DFT results

According to GFN1-xTB (tight binding), W4Se7Te in Cm (+1.6% uniaxial strain along [010]) has a hole mass (harmonic mean over directions) of 0.867 m_e, an energy relative to the unstrained cell of 2.573 meV/atom and a uniaxial stress, positive in tension of 2.668 GPa.

According to DFT (PBEsol), Sc2HfO5 in Cmc2_1 (uniaxial [100] strain of -3.6%, laterally clamped) (remark: doubtful) has a hole mass (harmonic mean over directions) of 1.181 m_e.

Measurements on unstrained SiC (6H, P63mc) find a hole mass of 1 m_e (single overall value). According to GFN1-xTB (tight binding), 6H-silicon carbide in P6_3mc (+1.5% (0001) biaxial strain, out-of-plane dimension fixed) has a hole mass (harmonic mean over directions) of 0.879 m_e, an energy relative to the unstrained cell of 8.030 meV/atom and a mean in-plane stress, positive in tension of 7.357 GPa.

According to DFT (PBE), ZrPbSi2O8 in Pmmm (remark: doubtful: the gap is so narrow that the bands may be inverted) has a hole mass (harmonic mean over directions) of 2.224 m_e.

According to DFT (PBE), SnO2 (tin dioxide) in P4_2/nmc (remark: doubtful) has a hole mass (harmonic mean over directions) of 1.078 m_e.

According to DFT (PBE), ordered LuGa0.5Al0.5O3 in Cm (remark: doubtful) has a hole mass (harmonic mean over directions) of 3.362 m_e.

At the DFT (PBE) level, Ta2S5 in Pbam (remark: doubtful) shows a hole mass (harmonic mean over directions) of 0.680 m_e.

According to DFT (PBE), MgZn5O6 in P31m (-2.25% equibiaxial strain in (0001)) has a hole mass (harmonic mean over directions) of 0.596 m_e, an energy relative to the unstrained cell of 8.552 meV/atom and a mean in-plane stress, positive in tension of -4.875 GPa.